First-principles data

monoclinic TlScCl2F4 (No. 12) | HSE06 hybrid DFT | calculated E_gap 3.42 eV
tetragonal Zr2TiNbGe2 (No. 115) | r2SCAN meta-GGA | calculated E_gap 0.00 eV
Cd2ZnSeTe2 (P3m1) | HSE06 hybrid DFT | calculated E_gap 1.31 eV
trigonal ordered Cs0.5K0.5ZnP (No. 164) | HSE06 hybrid DFT | calculated E_gap 1.32 eV
Cs2AgAuTiS4 (C222), at 1.5 GPa | HISS+SOC | calculated E_gap 2.32 eV
rhombohedral MoSn2S6 (No. 148) | HSE06 hybrid DFT | calculated E_gap 0.00 eV
hexagonal CaNiCu4 (No. 187) | r2SCAN meta-GGA | calculated E_gap 0.00 eV
orthorhombic ordered Ba0.25Ca0.75O (No. 65) | DD-r2SCANH | calculated E_gap 5.34 eV
rhombohedral ordered Ba0.5Sr0.5Te (No. 166), ε = +3% along [11-20], all other strain components zero | DFT (PBEsol) | calculated E_gap 1.49 eV
orthorhombic HfSnO4 (No. 65), under 2.5 GPa pressure | sX-LDA | calculated E_gap 4.40 eV
monoclinic ordered Cd0.4Hg0.6S0.2Te0.8 (No. 8), ε = -2.4% along [010], all other strain components zero | HSE06 hybrid DFT | calculated E_gap 0.35 eV
chalcopyrite lithium aluminum ditelluride | HSE06 hybrid DFT | calculated E_gap 3.13 eV
monoclinic OsAlO4 (No. 14) | HSE06 hybrid DFT (remark: doubtful) | calculated E_gap 0.78 eV
tetragonal Ca4GeS5 (No. 79), under 2 GPa pressure | HSE06 hybrid DFT | calculated E_gap 2.74 eV
cubic TiNiCuAl (No. 216), under 12 GPa pressure | r2SCAN meta-GGA | calculated E_gap 0.00 eV
rhombohedral Sn3Ge4S3Se4 (No. 160) | DFT (PBEsol) | calculated E_gap 0.00 eV
rhombohedral ordered TiPtGe0.5Si0.5 (No. 160), -3% (0001) biaxial strain | HSE06 hybrid DFT | calculated E_gap 1.55 eV
orthorhombic Li4CuNBrCl (No. 44), under biaxial strain of +1% in the (010) plane, other dimensions fixed | DFT-LDA | calculated E_gap 1.01 eV
cubic IrSi2 (No. 225) | HISS | calculated E_gap 0.00 eV
tetragonal lutetium disilicide (LuSi2) (No. 141) | DFT-LDA | calculated E_gap 0.00 eV
LaNbS4 (P2/c) | r2SCAN meta-GGA | calculated E_gap 1.19 eV
tetragonal SnSi2 (No. 119), at the lattice parameters of GeSi2 | HSE06 hybrid DFT | calculated E_gap 0.44 eV
CrSnS2 (R-3m) | HSE06 hybrid DFT (remark: not the ground state) | calculated E_gap 0.00 eV
monoclinic AgHg2InSe3S (No. 8) | TPSS | calculated E_gap 0.00 eV